First-principles data

formula; symmetry; method; Fröhlich coupling constant α of the more strongly coupled carrier
NaZrReH6; F-43m; PBEsol's bands and phonons, by Fröhlich's formula; 1.9